4H-SiC in No. 186, substitutional Pb on the C site, 4H polytype, hexagonal (h) C site, neutral, averaged over directions; HSE06 (partly with r²SCAN force constants) + T-matrix and Boltzmann transport (remark: the same calculation in r2SCAN missed its lab check; rough, as it's largely extrapolated to long waves; from a small supercell, whose images affect the defect strongly); 300 K lattice thermal conductivity at a defect density of 1E21 cm-3: 32.1 W/(m K)